DFT results

orthorhombic MgGeN2 (Pna21, No. 33), Bi atom occupying a Mg lattice site, site fraction 1/8 by PBEsol+D3 (remark: doubtful: it includes the strain energy of another functional's geometry) -> substitution energy 6.05 eV